Computed values

At the DFT (r2SCAN) level, TlPt2Se3 (P-3m1) (at 300 K) shows a lattice component of thermal conductivity (κl) of 2.7 W m-1 K-1, a κ_lat without phonon-isotope scattering of 2.9 W m-1 K-1, a lattice thermal conductivity of a polycrystal with 100 nm grains of 1.8 W m-1 K-1, a thermal diffusivity due to phonons of 1.7 mm²/s, a volumetric heat capacity at constant volume of 1.64 MJ/(m³ K) and a heat-capacity-weighted anharmonic phonon linewidth as a percentage of frequency of 1.3.
At the DFT (r2SCAN) level, Zr2FePtBi2 (I-42d, no. 122) (evaluated at temperature T = 300 K) shows a κL along a of 7.0 W m-1 K-1, a lattice thermal conductivity κl in the b direction of 7.0 W m-1 K-1 and a lattice thermal conductivity κl in the c direction of 6.4 W m-1 K-1.
At the DFT (r2SCAN) level, disodium calcium diphosphate (Na2CaP2O7) (P-1, no. 2) (evaluated at temperature T = 300 K) shows a κL along a of 1.4 W m-1 K-1, a lattice thermal conductivity κl in the b direction of 1.5 W m-1 K-1 and a lattice thermal conductivity κl in the c direction of 1.3 W m-1 K-1.
At the r2SCAN+U level, CrNb2O6 (C2/c, no. 15) (evaluated at temperature T = 600 K) shows a κL along a of 2.2 W m-1 K-1, a lattice thermal conductivity κl in the b direction of 2.6 W m-1 K-1 and a lattice thermal conductivity κl in the c direction of 4.2 W m-1 K-1.
At the r2SCAN+rVV10 level, CdAlSbTe (R3m) (at 600 K) shows a κL along a of 3.7 W m-1 K-1, a lattice thermal conductivity κl in the b direction of 3.7 W m-1 K-1 and a lattice thermal conductivity κl in the c direction of 2.7 W m-1 K-1.
At the DFT (r2SCAN) level, BaCa2MgSi2O8 (P-3, no. 147) (evaluated at temperature T = 600 K) shows a κL along a of 1.8 W m-1 K-1, a lattice thermal conductivity κl in the b direction of 1.8 W m-1 K-1 and a lattice thermal conductivity κl in the c direction of 2.3 W m-1 K-1.
According to r2SCAN+rVV10, Sr2Ca2Sb2O (I4/mmm, no. 139) (evaluated at temperature T = 300 K) has a κL along a of 5.8 W m-1 K-1, a lattice thermal conductivity κl in the b direction of 5.8 W m-1 K-1 and a lattice thermal conductivity κl in the c direction of 2.0 W m-1 K-1.
According to DFT (r2SCAN), KNa3WO5 (C2/m) (at 300 K) has a κL along a of 2.1 W m-1 K-1, a lattice thermal conductivity κl in the b direction of 2.1 W m-1 K-1 and a lattice thermal conductivity κl in the c direction of 1.6 W m-1 K-1.
According to DFT (r2SCAN), K3DySi2O7 (P63/mcm) (at 300 K) has a κL along a of 1.1 W m-1 K-1, a lattice thermal conductivity κl in the b direction of 1.1 W m-1 K-1 and a lattice thermal conductivity κl in the c direction of 1.3 W m-1 K-1.
According to DFT (r2SCAN), gallium orthovanadate (GaVO4) (C2/m, no. 12) (evaluated at temperature T = 300 K) has a κL along a of 4.4 W m-1 K-1, a lattice thermal conductivity κl in the b direction of 7.3 W m-1 K-1 and a lattice thermal conductivity κl in the c direction of 4.0 W m-1 K-1.
At the r2SCAN+U+rVV10 level, trivanadium heptaoxide (V3O7) (Pmmn, no. 59) (evaluated at temperature T = 300 K) shows a lattice component of thermal conductivity (κl) of 7.4 W m-1 K-1, a κ_lat without phonon-isotope scattering of 7.5 W m-1 K-1, a lattice thermal conductivity of a polycrystal with 100 nm grains of 5.1 W m-1 K-1, a thermal diffusivity due to phonons of 3.1 mm²/s, a volumetric heat capacity at constant volume of 2.44 MJ/(m³ K) and a heat-capacity-weighted anharmonic phonon linewidth as a percentage of frequency of 1.8.
According to r2SCAN+U, NiPtO4 (Cmmm) (at 600 K) has a κL along a of 15 W m-1 K-1, a lattice thermal conductivity κl in the b direction of 7.5 W m-1 K-1 and a lattice thermal conductivity κl in the c direction of 40 W m-1 K-1.
According to DFT (r2SCAN), Cu3NbTe2S2 (Cmm2, no. 35) (evaluated at temperature T = 600 K) has a κL along a of 2.5 W m-1 K-1, a lattice thermal conductivity κl in the b direction of 2.4 W m-1 K-1 and a lattice thermal conductivity κl in the c direction of 2.2 W m-1 K-1.
At the DFT (r2SCAN) level, MnFe4SiB2 (I4/mcm, no. 140) (evaluated at temperature T = 300 K) (remark: metallic, and in good metals electrons carry most of the heat; the lattice part leaves out scattering by electrons, so may be too high) shows a κL along a of 16 W m-1 K-1, a lattice thermal conductivity κl in the b direction of 16 W m-1 K-1 and a lattice thermal conductivity κl in the c direction of 16 W m-1 K-1.
According to r2SCAN+rVV10, CuIn4AlSe8 (P-42m, no. 111) (evaluated at temperature T = 600 K) has a lattice component of thermal conductivity (κl) of 1.4 W m-1 K-1, a κ_lat without phonon-isotope scattering of 1.4 W m-1 K-1, a lattice thermal conductivity of a polycrystal with 100 nm grains of 0.99 W m-1 K-1, a thermal diffusivity due to phonons of 0.89 mm²/s, a volumetric heat capacity at constant volume of 1.52 MJ/(m³ K) and a heat-capacity-weighted anharmonic phonon linewidth as a percentage of frequency of 4.0.
According to r2SCAN+rVV10, Te2SeO7 (Pmn21, no. 31) (evaluated at temperature T = 300 K) has a lattice component of thermal conductivity (κl) of 1.6 W m-1 K-1, a κ_lat without phonon-isotope scattering of 1.6 W m-1 K-1, a lattice thermal conductivity of a polycrystal with 100 nm grains of 1.3 W m-1 K-1, a thermal diffusivity due to phonons of 0.78 mm²/s, a volumetric heat capacity at constant volume of 2.07 MJ/(m³ K) and a heat-capacity-weighted anharmonic phonon linewidth as a percentage of frequency of 2.8.